band alignment in G0W0 (on r2SCAN's bands) gives a (11-1)-oriented surface of Dy<sub>3</sub>NTe<sub>3</sub> (space group P2<sub>1</sub>/c, No. 14) (remark: about 0.9 eV less on a face of like energy; 4f levels left out) a G0W0 conduction band offset at the most stable surface relative to silicon of 0.94 eV. band alignment in G0W0 (on r2SCAN's bands) predicts that the (20-1) surface of BiSc3S6 (space group P21/m) (remark: about 0.8 eV less on a face of like energy) has a G0W0 conduction band offset at the most stable surface relative to silicon of 0.85 eV.